Simulation summary

According to r²SCAN, interstitial aluminum diffusion in TiSi2 (Cmcm, no. 63) (axes a < c < b) has a magnetic moment of the aluminum atom in the minimum-energy configuration of 0 μ_B, a relaxation volume in the lowest-energy state of 22.3 Å³, a shortest Al–Si interatomic distance in the most stable configuration of 2.37 Å and a shortest Al–Ti interatomic distance in the most stable configuration of 2.55 Å.